Calculated properties

1. 4H-carborundum (space group P63mc, No. 186), pair made of a titanium atom occupying a silicon lattice site and a carbon-site vacancy, polytype: 4H, defect charge: +1, total spin: 1/2, C site: hexagonal, Si site: quasi-cubic, approx. defect point group: Cs: DD-PBE0 on HSE06 geometries total carbon spin population 0.19 electrons, total silicon spin population 0.39 electrons, total titanium spin population 0.42 electrons